At the scalar-relativistic ωB97M-V level, an isolated pair of neutral Sc and Kr atoms (lowest electronic state found, relative to the separate atoms) (remark: not checked against measurements) shows an interaction energy (1.2 Å apart) of 64.67 eV, an interaction energy (1.3 Å apart) of 44.92 eV, an interaction energy (1.4 Å apart) of 31.53 eV, an interaction energy (1.5 Å apart) of 22.22 eV, an interaction energy (1.6 Å apart) of 15.67 eV and an interaction energy (1.8 Å apart) of 7.753 eV. According to scalar-relativistic LDA, an isolated pair of neutral Mo and Ir atoms (lowest electronic state found, relative to the separate atoms) (remark: not checked against measurements; lacks spin-orbit coupling, which matters here) has an interaction energy (1.8 Å apart) of -4.293 eV and an interaction energy (2 Å apart) of -6.121 eV.